PBE+D3(BJ) gives montroydite (HgO) (+2.25% [001]/[100] shear strain) (remark: doubtful) an electron effective mass m* of 1.25 mₑ.

DFT-LDA predicts that thortveitite-type Sc₂Si₂O₇ (under biaxial strain of +3% in the (001) plane) has an electron effective mass m* of 2.09 mₑ.

DFT-LDA gives Hf₃SSe₅ [R3] (under biaxial strain of -1% in the (0001) plane) an electron effective mass m* of 0.41 mₑ.

PBEsol+U predicts that strontium barium titanium oxide (SrBaTi₂O₆) [P4/mmm] has an electron effective mass m* of 0.62 mₑ.

GGA-PBE gives ScInCd2Al2O8 [Pm] (at 3 GPa) an electron effective mass m* of 0.31 mₑ.

WC predicts that indium aluminum phosphide (In₃AlP₄) [P4̄3m] has an electron effective mass m* of 0.11 mₑ.

SCAN gives zinc-blende SiC (ε_[001] = -1.5%, uniaxial) (remark: doubtful: the result may have an error that comes from the set-up or the analysis) an electron effective mass m* of 0.29 mₑ. Measurements on unstrained SiC (zincblende, F-43m) find an electron mass of 0.31 m_e.

r2SCAN meta-GGA predicts that CaNb2O6 [P42/mnm] (-3.6% biaxial strain in the (001) plane, other dimensions held) has an electron effective mass m* of 1.26 mₑ.

GGA-PBEsol gives a 2D form of manganese chloride (MnCl₂) an electron effective mass m* of 1.38 mₑ.

rev-vdW-DF2 predicts that AlGaB₂N₄ [P6̄m2] has an electron effective mass m* of 0.77 mₑ.

LDA+U gives buetschliite (CaK₂C₂O₆) an electron effective mass m* of 1.10 mₑ.

r2SCAN meta-GGA predicts that Pb2ZrTiO6 [P4/mmm] (remark: doubtful) has an electron effective mass m* of 0.84 mₑ.